Simulation summary

tetragonal NiFeMn2 (I-4m2), (100) slab, t_film = 7.0 Å
functional: r2SCAN meta-GGA
remark: doubtful
E_surf: 1.60 J/m^2

tetragonal NiZnLaGe2 (I-4m2), (100) slab, t_film = 4.1 Å
functional: PET-OMat-S (machine-learned potential)
E_surf: 1.04 J/m^2

tetragonal Sn2InSb (I-42d), (110) slab, t_film = 7.0 Å
functional: SevenNet-l3i5 (machine-learned potential)
E_surf: 0.19 J/m^2

ilmenite-type ZnTiO3 (R-3), (10-11) surface, 8.4 Å film
functional: SevenNet-l3i5 (machine-learned potential)
E_surf: 0.91 J/m^2

tetragonal AuRhNb (I4mm), (110) slab, t_film = 11.9 Å
functional: HSE06 hybrid DFT
remark: doubtful: it includes the strain energy of another functional's geometry
E_surf: 1.64 J/m^2

monoclinic Bi3PS3 (P21/m), (010) slab, t_film = 10.2 Å
functional: r2SCAN meta-GGA
remark: doubtful: it includes the strain energy of another functional's geometry
E_surf: 0.52 J/m^2

RuRhPt2Al4 (P4mm), (110) surface, 8.7 Å film
functional: PET-MAD-S 1.6 (machine-learned potential)
E_surf: 1.65 J/m^2

rhombohedral ZnCo3 (R-3m), (11-20) slab, t_film = 7.5 Å
functional: HISS
remark: doubtful: it includes the strain energy of another functional's geometry
E_surf: 1.68 J/m^2

Rb2LiTiCl6 (P-3m1), (10-10) surface, 6.0 Å film
functional: r2SCAN meta-GGA
E_surf: 0.13 J/m^2

tetragonal ZnRh2 (I4/mmm), (001) slab, t_film = 21.9 Å
functional: PET-OMAD-S (machine-learned potential)
E_surf: 2.77 J/m^2

monoclinic Ni3Te2Se4 (C2/m), (110) slab, t_film = 3.6 Å
functional: SOGGA
remark: doubtful: it includes the strain energy of another functional's geometry
E_surf: 0.70 J/m^2

monoclinic PtTa5 (C2/m), (110) slab, t_film = 12.7 Å
functional: r²SCAN+SOC
remark: doubtful: it includes the strain energy of another functional's geometry
E_surf: 2.95 J/m^2

BaZrO3 (R-3c), (10-10) surface, 3.4 Å film
functional: rigid-ion Morse (force field)
remark: doubtful
E_surf: 1.99 J/m^2

hexagonal AlAuHf (P63/mmc), (11-20) slab, t_film = 6.7 Å
functional: DFT-LDA
remark: doubtful: it includes the strain energy of another functional's geometry
E_surf: 2.17 J/m^2

tetragonal Zn2Pd3Ti (P4/mmm), (110) slab, t_film = 8.1 Å
functional: DFT (PBEsol)
E_surf: 1.83 J/m^2

rhombohedral Co3RhRu3 (R3m), (11-20) slab, t_film = 6.5 Å
functional: vdW-DF2
remark: doubtful: it includes the strain energy of another functional's geometry
E_surf: 1.90 J/m^2